DFT results

* In3GaNAs3 [R3m], at 8 GPa: HSE06 calculated band gap 0.0 eV
* antifluorite Mg₂C, -1.5% isotropic strain within the (001) plane: PBEsol volume 13 Å³/atom